Simulation summary

α-cristobalite SiO2(101) with 4.9 single silanols per nm², band of the Si-O stretch of O bonded to Mg and Si (the lower in wavenumber of 2 such; one mode per cell) at the reacting site before the step Mg-O-H* + HfCl4 → Mg-O-HfCl3* + HCl (earlier: MgCp2 binds at O-H and loses Cp as CpH, then H2O replaces the grafted group's Cp with OH, releasing CpH), 1.6 nm² cell | rev-vdW-DF2 (remark: other bonds also changed, which the equation doesn't show) | mean bond distance of the stretching bonds: 1.594 Å